Computed values

Q: What does HSE06 give for the La$_{Hf}$-Zr$_{Hf}$ complex in HfO$_{2}$ [Pca2$_{1}$, no. 29] (charge 0, spin 1/2, about C1 symmetry, nucleus: Hf with 7 O at 2.01 to 2.32 Å, 2.09 Å from the atom with the most spin) (remark: a lower, rearranged state exists; the electron may be partly the host's own; the isotropic part lacks core polarization)?
A: The ¹⁷⁷Hf principal hyperfine coupling constant (smallest in magnitude) is -22.7 MHz, the ¹⁷⁷Hf principal hyperfine coupling constant (middle by magnitude) is -24.0 MHz and the ¹⁷⁷Hf principal hyperfine coupling constant (largest in magnitude) is -26.5 MHz.